{"compound": "CuAu3", "space_group": "Pm-3m", "method": "DFT-r2SCAN", "absolute Raman scattering efficiency of the strongest line [×10⁻⁹ per cm per sr]": 0, "Raman efficiency (total) [×10⁻⁹ per cm per sr]": 0}
{"compound": "cubic TiV3N4", "space_group": "#221", "method": "DFT-r2SCAN", "absolute Raman scattering efficiency of the strongest line [×10⁻⁹ per cm per sr]": 0, "Raman efficiency (total) [×10⁻⁹ per cm per sr]": 0}
{"compound": "inverse perovskite Ca3SnO", "method": "DFT-r2SCAN", "absolute Raman scattering efficiency of the strongest line [×10⁻⁹ per cm per sr]": 0, "Raman efficiency (total) [×10⁻⁹ per cm per sr]": 0}
{"compound": "cubic lanthanum gallium oxide", "space_group": "#221", "method": "DFT-r2SCAN", "absolute Raman scattering efficiency of the strongest line [×10⁻⁹ per cm per sr]": 0, "Raman efficiency (total) [×10⁻⁹ per cm per sr]": 0, "isotropic average of the electronic dielectric tensor": 4.78}
{"compound": "B2 HfPt", "method": "DFT-r2SCAN", "absolute Raman scattering efficiency of the strongest line [×10⁻⁹ per cm per sr]": 0, "Raman efficiency (total) [×10⁻⁹ per cm per sr]": 0}
{"compound": "cubic NiCu3", "space_group": "#221", "method": "DFT-r2SCAN", "absolute Raman scattering efficiency of the strongest line [×10⁻⁹ per cm per sr]": 0, "Raman efficiency (total) [×10⁻⁹ per cm per sr]": 0}
{"compound": "PdIn", "space_group": "Pm-3m", "method": "DFT-r2SCAN", "absolute Raman scattering efficiency of the strongest line [×10⁻⁹ per cm per sr]": 0, "Raman efficiency (total) [×10⁻⁹ per cm per sr]": 0}
{"compound": "HfTa3C4", "space_group": "Pm-3m", "method": "DFT-r2SCAN", "absolute Raman scattering efficiency of the strongest line [×10⁻⁹ per cm per sr]": 0, "Raman efficiency (total) [×10⁻⁹ per cm per sr]": 0}